Calculated properties

- intermetallic HfNi$_{4}$Al (F$\bar{4}$3m, no. 216): DFT (r2SCAN) reflection dip wavelength λ$_{dip}$ 570 nm, reflectivity at the dip wavelength 52 %
- Sc3MgRu4 (R-3m): DFT (r2SCAN) imaginary dielectric function ε$_{2}$ (interband only) at 3 eV 12, imaginary dielectric function ε$_{2}$ (interband only) at 5 eV 12
- GeO$_{3}$Ti (R$\bar{3}$, no. 148): r2SCAN+U+rVV10 formation enthalpy -2.45 eV atom⁻¹
- ordered W$_{0.25}$Mo$_{0.75}$B (Imm2, no. 44): DFT (r2SCAN) zz component of the W electric-field-gradient tensor in its principal axis system -3.39 ×10²¹ V/m², tungsten electric field gradient (EFG) asymmetry parameter 0.42